Calculated properties

crystal & space group & case & functional & remark & result \\
\hline
O vacancy with added H and OH near the interface of SiO2 on Si(001) (model 2) & - & 0.8 Å into the Si from interface 1 & HSE & one site in one model; its rebonding leaves an atom further out short of a bond & net spin magnetic moment in charge state -2 0.00 μ_B \\
a shorted capacitor of polar (Pca21) Hf0.5Zr0.5O2 (001) between W(110) electrodes & - & 8 cation planes thick, ordered alloy, bcc W strained to fit the film, abrupt single-domain model, polarization counted from cubic fluorite, with 1/2 O removed and 1/2 N added for each outermost cation at its top interface & r2SCAN+rVV10 & not checked against measurements; such voltages were far off in lab checks, mostly with the wrong sign & built-in voltage Vbi (top minus bottom electron barrier, D = 0) -0.33 V \\
inward diffusion of O at the Ru(10-11) surface & - & 1.5 O atoms/nm², from its most stable site on the surface to that up to 2.15 Å deep & r2SCAN+rVV10 on rescaled rev-vdW-DF2 geometries & the same calculation in rev-vdW-DF2 missed its lab check & ZPE-uncorrected overall barrier 3.23 eV \\
gas-phase reaction of WBr₅ with (CH₃)₃CNH₂ to form W((CH₃)₃CNH)Br₄ by proton transfer and HBr elimination & - & - & ωB97X-D3(BJ) & - & reacting W-Br bond length in reactant 1 2.39 Å; Mayer bond order in reactant 1 of the W–Br bond involved in the reaction 1.20; q(W) (Hirshfeld, reactant 1) 0.39 e; H–N interatomic distance for the bond undergoing reaction in the second reactant 1.02 Å; second-reactant Mayer bond order for the H–N bond that undergoes reaction 0.99 \\
HfO₂(001) (monoclinic, clean surface) & - & surface O atom (bonded to 2 Hf, and to Cl of the adsorbate; 0.1 Å above the adsorbate-free surface's top heavy atom) beside reacted Cl2 (split into Cl (on Hf) and Cl (on O)), coverage 0.95 per nm² & r2SCAN on r2SCAN+rVV10 geometries & the surface is metastable, as it has a lower form; other products may be lower; less sure, as electrons probably drifted into a level that the hole pulls down & Bader charge on O in the core-hole state, including the charge of the hole -0.56 e \\
InAlP2 (P-4m2) with Se on 6.25% of the P sites (1.4×10²¹ cm⁻³) & - & ordered alloy, periodic array of neutral dopants, at the undoped r2SCAN lattice, no spin-orbit coupling & LAK on r2SCAN geometries & the same calculation in HSE06 missed its lab check & calculated host band gap change from the same number of free electrons alone (jellium countercharge, no dopant atoms) 0.000 eV \\
zinc-blende indium phosphide & F4̄3m & pair made of oxygen on the phosphorus site and oxygen on the phosphorus site, charge 0, C2v symmetry, local vibrational mode: the 2nd highest of 5, shared by the defect's O and O & r²SCAN & - & harmonic frequency 393 1/cm; harmonic vibrational frequency (64-site supercell, single k-point) 393 1/cm; harmonic vibrational wavenumber after ¹⁶O → ¹⁸O substitution of both defect O atoms 372 1/cm \\
amorphous SiO₂ bearing 4.1 fluorine atoms per square nanometer & - & C atom (bonded to 3 H and N; C-N 1.45 Å; one of 3 alike) of intact adsorbed Hf(NEtMe)4, coverage 0.69 per nm² & HSE06 ΔSCF on r2SCAN+rVV10 geometries & not checked against measurements; one small patch, and a learned potential made the glass; the surface is metastable, as it has a lower form & core-level C 1s binding-energy shift relative to C bonded to 3 H and N in gaseous Hf(NEtMe)4, a mean over 4 such atoms 0.54 eV \\
gaseous SnMe3(NC4H8) & - & name: trimethyl(pyrrolidino)tin & binary-encounter-Bethe (BEB) theory on Hartree-Fock orbitals with an ωB97M-V threshold & this method missed its lab check & peak value of the total electron ionisation cross-section Q_ion 25.1 Å² \\
hydroxylated wurtzite ZnO(0001) (5.6 bridging OH/nm²) & - & surface Zn atom (bonded to 3 O, and to N of the adsorbate; 1.1 Å below the adsorbate-free surface's top heavy atom; one of 2 alike) beside intact adsorbed Hf(NMe2)4, coverage 0.92 per nm² & r2SCAN ΔSCF on r2SCAN+rVV10 geometries & its lab check passed, but had no case like this; the slab has an unscreened polarization field; the slab's own field lowers the top's lines by roughly 0.2 eV against the substrate's; its calibration, in a metal, may not carry over; a bond of the surface opens & Zn 2p3/2 binding energy (referenced to the vacuum level of the adsorbate-free surface, calibrated to one measured line) 1024.15 eV \\
the aqueous cleavage of the Si-N bond of Si(CH3)(OH)2-NHSiH3 (a cluster model of SiCN) by two HF & - & 3 further explicit waters, etchant at 1 mol/L, its parts already together, associative path & ωB97M-V/C-PCM//B3LYP-D4 & this method missed its lab check & Gibbs free energy of the reactant complex relative to the separated reactants at 25 °C 24.1 kJ/mol; ΔG_TS1 relative to the sum of the isolated reactants (Si–F bond making, T = 25 °C) 41.4 kJ/mol; relative Gibbs energy of the intermediate adduct (25 °C, separated reactants taken as zero) 3.8 kJ/mol; Gibbs energy at 25 °C of the second transition state, where the silicon–nitrogen bond breaks, referenced to infinitely separated reactants 5.9 kJ/mol; relative free energy of the product complex (PC) at 25 °C, with the sum of the isolated reactants set to zero -42.3 kJ/mol \\
N₂H₄* decomposition to NH₂NH* and H* on the (110) face of molybdenum carrying 2.3 acetylacetonate groups per square nanometer & - & 1.75 nm² cell, acac: acetylacetonate & rev-vdW-DF2 & this method missed its lab check on clean surfaces' barriers; the layer has a lower arrangement that the search missed & forward activation barrier from the adsorbed reactant 0.96 eV; ETS − E(separately adsorbed products) 1.73 eV \\
Cl loss from Al(CH₃)₂Cl* to give Al(CH₃)₂* and Cl* on the Al-terminated (100) facet of RuAl already carrying 16.7 O adatoms per nm² & - & 1.07 nm² cell & harmonic transition-state theory on r2SCAN+rVV10//rev-vdW-DF2 & the same calculation in rev-vdW-DF2 missed its lab check on clean surfaces' barriers; the layer has a lower arrangement that the search missed; the surface itself rearranges; counts from the reactant's rearranged layer; any barrier to entering the layer is left out; may be too fast, as any rise to the separated fragments isn't counted & log10(reaction probability per collision from the gas) at 300 °C, site blocking by the layer ignored 0.0 \\
product complex of the gas-phase protolysis Pt(CH3)3Cp + HCl → Pt(CH3)3Cl + CpH & - & singlet & ωB97X-D3(BJ) & - & relative entropy at 298 K and 1 bar (vs. separated reactants) -146.4 J/(mol K); Σq_Hirshfeld (atoms of reactant 1) 0.33 e \\
amorphous In-Ga-Zn oxide (In:Ga:Zn = 10:1:1) & - & O atom (bonded to 3 In and 1 Ga; 3.92 Å from the defect) at interstitial H (charge -1; as a hydroxyl; nearest metals Ga at 2.4 Å, In at 2.6 Å, In at 2.7 Å, In at 2.7 Å and In at 3.2 Å) & r²SCAN & not checked against measurements; a learned potential made the glass; metals trap two of the electrons, and in HSE06 such forms are almost never as stable as charge +1; includes a lasting rearrangement of the glass; without the cell's charged background, about 0.2 eV higher per unit of positive charge; with the core hole its sign may differ & initial-state ΔBE(O 1s) vs. the O mean in the defect-free film 0.30 eV; change in the atom's initial-state O 1s binding energy on introducing the defect 0.01 eV \\
amorphous In-Ga oxide (In:Ga = 1:5) & - & O atom (bonded to 4 Ga; to 3 Ga without the defect; 3.81 Å from the defect) at an O vacancy holding two H (charge 0; as two H on metals; the missing O was bonded to 3 Ga; nearest metals Ga at 2.0 Å, Ga at 2.1 Å, Ga at 2.5 Å, Ga at 3.4 Å and In at 3.5 Å) & r²SCAN & such values missed their lab check; a learned potential made the glass & oxygen-17 quadrupolar coupling C_Q 2.88 MHz; EFG tensor asymmetry 0.36 \\
the gas-phase protolysis Sc(OH)2Cl + H2O → Sc(OH)3 + HCl & - & - & r2SCAN-D4//ωB97X-D3(BJ) & the same calculation in ωB97M-V missed its lab check on transition metals' reaction enthalpies; a structure keeps a stray imaginary mode & ΔrH(298 K) 50.9 kJ/mol \\
the transition state of the gas-phase oxidative addition Ir(EtCp)(CO) + HCl → IrH(EtCp)Cl(CO) & - & triplet path & ωB97X-D3(BJ) & - & r_Cl–H (breaking bond) 1.95 Å; Mayer bond order for the Cl-H bond being cleaved 0.21; r(Ir–Cl) for the bond being formed 2.89 Å; MBO(Ir···Cl) for the bond being formed 0.37; r(Ir–H) for the bond being formed 1.63 Å; MBO(Ir···H) for the bond being formed 0.72 \\
interstitial Mo in amorphous TiSi₂O₆ & - & mean over cells' lowest sites & r2SCAN+rVV10 on r2SCAN geometries & not checked against measurements; a learned potential made the glass; charge or spin leaves the guest in some cells; an electronic state is unsure & (0/+) CTL above the VBM 3.14 eV \\
θ-alumina & C2/m & pair made of gallium on the aluminum site and magnesium on the aluminum site, charge 0, spin 1/2, on the Al site with 4 O at a mean 1.77 Å and the Al site with 6 O at a mean 1.93 Å, about C1 symmetry, nucleus: Ga with 4 O at 1.82 to 1.84 Å, part of the defect, 4.23 Å from the atom with the most spin & HSE & HSE06, which gave the structure, may spread the hole too far; the isotropic part lacks core polarization & smallest-magnitude principal value of the ⁶⁹Ga hyperfine tensor -2.76 MHz; intermediate-magnitude principal value of the ⁶⁹Ga hyperfine tensor -3.33 MHz; ⁶⁹Ga A-tensor eigenvalue of largest magnitude -3.55 MHz \\
bare Mo₂N(001) in its β phase & - & ordered monolayer of the phosphonic acid C6H7O3P (R-PO(OH)2 → RPO3H* + ½ H2, R = phenyl), 3.69 molecules per nm², 2 per cell & BEEF-vdW on rev-vdW-DF2 geometries & this kind of calculation missed its lab check; r2SCAN+rVV10's magnetism here may be an artefact; such changes were mostly too negative; protons moved, so the layer isn't quite the equation's product & overlayer-induced change in work function ΔW -1.10 eV \\
non-crystalline Ga-Zn oxide of metal composition Ga:Zn = 5:1 & - & Ga atom (neighbours O at 1.83, 1.87, 1.90 and 1.99 Å; nearest metal Ga at 2.92 Å; 2.13 Å from the defect) at an O vacancy (charge +1; the missing O was bonded to 3 Ga; nearest metals Ga at 1.9 Å, Ga at 2.1 Å, Ga at 2.9 Å, Ga at 3.0 Å and Zn at 3.5 Å) & LAK on r2SCAN geometries & a learned potential made the glass; this form is never the stable one in HSE06 & l = 0 component of the spin population in the atom's PAW augmentation sphere 0.013 electrons; atomic p spin population (PAW sphere) 0.017 electrons; d component of the site-projected spin magnetisation (PAW sphere) 0.009 electrons \\
oxygen interstitial near the interface between monoclinic ZrO₂(001) and amorphous SiO₂ & - & 3.6 Å into the monoclinic ZrO2 from interface 1, bonded to 1 O + 3 Zr at charge +2, bonded to 3 Zr at charge -2 & HSE & one site in one model; includes a wider rearrangement of the stack; the defect moves or rebonds away from this site; its depth differs with its charge; this method missed its lab check; includes rebonding & mass-weighted atomic displacement on charge capture or emission, ΔQ (0/-2) 23.6 amu^½ Å \\
non-crystalline Ga-Zn oxide of metal composition Ga:Zn = 1:2 & - & Zn atom (bonded to 4 O; 3.34 Å from the defect) at an O vacancy holding one H (charge -1; as H on metal; the missing O was bonded to 1 Ga and 3 Zn; nearest metals Zn at 1.8 Å, Zn at 1.9 Å, Ga at 2.3 Å, Zn at 2.4 Å and Zn at 3.3 Å) & HSE06 on r2SCAN geometries & such values missed their lab check; a learned potential made the glass; metals trap two of the electrons, and in HSE06 such forms are almost never as stable as charge +1; includes a lasting rearrangement of the glass & ⁶⁷Zn quadrupole coupling constant (C_Q) -19.3 MHz \\